Simulation summary

Q: What does r2SCAN with spin–orbit coupling give for ZrCrB4 (space group Cmmm)?
A: The magnetocrystalline anisotropy constant is 0.023 MJ/m³ and the magnetic anisotropy energy (MAE) is 0.0079 meV per magnetic atom.

Task: estimate the r2SCAN with HSE06 band edges result for Sm on Hf's site in Hf3SiO8 (space group I-42m) (site 2a at 0 0 0, in the growth that favours it most).
Answer: E_form at the VBM (q = 0) 1.80 eV and E_form at the VBM (q = -1) 2.73 eV

Q: What does r2SCAN give for Fe2PdO (space group Cm)?
A: The E_form is -0.47 eV atom⁻¹.

Task: estimate the r2SCAN result for NbPd14Au (space group P4/mmm).
Answer: EFG Vzz (Au) 3.26 ×10²¹ V/m² and EFG asymmetry (Au) 0.00

Q: What does r2SCAN+rVV10 and r2SCAN give for MgAl2Se4 (space group I-4)?
A: The electron polaron mass is 0.46 mₑ.

Task: estimate the r2SCAN with HSE06 band edges result for Cl on O's site in BaIn2O4 (space group P21/c) (site 4e at 0.09 0.69 0.45, in the growth that favours it most) (remark: further charges may be stable).
Answer: defect formation energy E^f for a mid-gap Fermi level 0.68 eV

Task: estimate the r2SCAN result for BaPtIO6 (space group P312).
Answer: magnetic moment 0.00 Bohr magnetons per atom

Task: estimate the HSE06 with spin–orbit coupling result for holes in NaNbSe2 (space group P63/mmc).
Answer: peak relaxation-time-normalized power factor at 600 K 25 ×10¹⁰ W/(m K² s) and peak relaxation-time-normalized power factor at 900 K 43 ×10¹⁰ W/(m K² s)